{"formula": "rutile titanium dioxide", "case": "oxygen vacancy (V_O), charge +1, spin 1/2, about Cs symmetry, nucleus: Ti with 6 O at 1.91 to 1.99 Å, 3.51 Å from the atom with the most spin", "xc": "r²SCAN on HSE06 geometries", "remark": "hardly checked against measurements for such a metal; the defect's images may have set the spin's place; much of the isotropic part may be the PAW potential's error; its structure isn't quite that of the measured centre; the orbital term is left out, and may be large; in a test radical the isotropic part was over 25% off the all-electron value", "⁴⁷Ti isotropic hyperfine coupling constant [MHz]": -2.82}